DFT results

With DFT-PBE, we obtain for Al3Cu5 [P2/m] a mean distance d_avg of the 12 nearest atoms from the Al site of 2.645 Å.